Calculated properties

SnSi2Ge3 (I-4m2), +3% biaxial strain in the (001) plane, other dimensions held by PBE0 → calculated electronic band gap 0.90 eV
ordered InP$_{0.875}$As$_{0.125}$ (#8), -3% biaxial strain parallel to (010), zero out-of-plane strain by DFT (PBE) → calculated electronic band gap 0.54 eV
1:2 ordered perovskite barium magnesium niobium oxide by r²SCAN+rVV10 → calculated electronic band gap 3.25 eV
PbBeS2 (P3m1) by r2SCAN meta-GGA → calculated electronic band gap 0.92 eV